First-principles data

formula, symmetry, system, functional, remark, result
Al2Pt2VTa, P-4m2, -, HSEsol+SOC, -, theoretical band gap Eg 0.62 eV
HgSb2F8, C2/m, -, LDA, -, CBM effective mass 1.55 m_e
PtHgCl6, C2/m, -3% axial strain in the [001] direction, r2SCAN+D3(BJ), -, lowest q = 0 optical phonon frequency ν_opt (minus sign if imaginary) 46.91 cm^-1
Mo6Ta, R-3m, +1% biaxial strain parallel to (0001), HSE06, -, theoretical band gap Eg 0.00 eV
TaNiAl2, P4/mmm, -, PET-OMat-S (machine-learned potential), -, elastic stiffness coefficient c44 118.4 GPa; ν_VRH 0.283; polycrystalline longitudinal sound velocity 5.612 km s⁻¹; S-wave velocity of the polycrystalline material 3.088 km s⁻¹; Debye temperature from elastic wave velocities 421.8 K
GaAsSiSe, P3m1, -, rev-vdW-DF2, without LO-TO splitting, top zone-centre optical mode 434 cm^-1
Zr2PtPdAl2, P-6m2, -, r2SCAN, without LO-TO splitting, top zone-centre optical mode 317 cm^-1
InCu2Mg3, P4/mmm, -, r2SCAN, "doubtful: the k-mesh, or the interpolation on it, may be too coarse", a-axis lattice constant 3.098 angstrom; unit cell dimension c 11.07 angstrom; longest In bond length in the first coordination shell 3.219 angstrom
Sn2ZrS3Se3, P3m1, -, optB88-vdW, -, formation energy per atom -0.78 eV atom⁻¹
Al2InB2N5, Imm2, -3% axial strain in the [001] direction, HSE06, -, theoretical direct band gap 3.592 eV; E_strained − E_unstrained 9.064 meV per atom; axial stress under uniaxial loading (tensile positive) -10.26 GPa
ordered Cd0.5Hg0.5S, R3m, external pressure of 6 GPa, HISS, -, lowest q = 0 optical phonon frequency ν_opt (minus sign if imaginary) 18.90 cm^-1
InAg2NaCl6, R3, -, PBEsol, without LO-TO splitting, top zone-centre optical mode 264 cm^-1
PdFe4Ti, F-43m, -, PBEsol, doubtful; without LO-TO splitting, top zone-centre optical mode 394 cm^-1
SrBa2NP, P4/mmm, -, optPBE-vdW, -, lowest q = 0 optical phonon frequency ν_opt (minus sign if imaginary) -88.15 cm^-1
hexagonal close-packed Ir, -, +3.6% biaxial strain parallel to (11-20), HSE06, without LO-TO splitting, top zone-centre optical mode 139 cm^-1
NbZr6, R-3, -, r2SCAN, -, theoretical band gap Eg 0.00 eV